First-principles data

Compound & Space group & Method & a-axis lattice constant [Å] & Length of lattice vector b [Å] & Unit cell dimension c [Å] & Mass per unit volume [g/cm³] & Mean distance to the closest neighbouring atom [Å] & Cell angle beta (conventional cell) [°] \\
\hline
SrCaSn3O8 & Cm & r²SCAN & 11.62 & 6.399 & 5.373 & 5.428 & 2.106 & 110.4 \\